First-principles data

Formula  Symmetry  Case  Functional  Remark  Result
orthorhombic Rb3CuI2  Immm, no. 71  (001) plane strained biaxially by +1%  SG4  -  volume 49 A^3/atom
monoclinic La5Lu3O12  Pm, no. 6  -  GGA-PBEsol  -  hole effective mass (harmonic mean over directions) 2.572 m_0; maximum phonon frequency at Γ (simulation cell) 566.3 1/cm
rhombohedral trinickel carbide  R-3c, no. 167  (0001) plane strained biaxially by -1.2%  MACE-MPA-0 (machine-learned potential)  -  lowest q = 0 optical phonon frequency ν_opt (minus sign if imaginary) 120.0 1/cm
rhombohedral C2BiSbO6  R3m, no. 160  -  r2SCAN+D3(BJ)  -  volume 13 A^3/atom
tetragonal MoTaNbC3  P4mm, no. 99  -  HSE06 hybrid DFT  -  mean density of states in a window of roughly ±0.4 eV centred on E_F 0.357 states/eV per atom
orthorhombic TaV3Mo4  Pmmm, no. 47  -  r2SCAN meta-GGA  -  heat of formation -0.1 eV/atom
Ta2Si  I4/mcm  +2.4% biaxial strain in the (110) plane  r2SCAN+rVV10  -  mean density of states in a window of roughly ±0.2 eV centred on E_F 0.517 states/eV per atom
tetragonal Nb8Hf  I4/mmm, no. 139  -  GGA-PBEsol  without LO-TO splitting  ω_max(Γ) 217 1/cm